We ran DFT (r2SCAN) on Ge3Hf3N8 (P-6) (-3% biaxial strain in the (0001) plane, other dimensions held) and found that its mean electron mass is 0.33 electron masses.